glassy InGaZnO₄, O atom (bonded to 1 In and 2 Ga; 2.61 Å from the defect) at interstitial H (charge -1; as a hydroxyl; nearest metals Ga at 2.3 Å, In at 2.4 Å, Ga at 2.4 Å, Ga at 2.6 Å and In at 3.0 Å); r2SCAN (remark: such values missed their lab check; a learned potential made the glass; metals trap two of the electrons, and in HSE06 such forms are almost never as stable as charge +1; includes a lasting rearrangement of the glass); C_Q(¹⁷O): 4.69 MHz; EFG tensor asymmetry: 0.47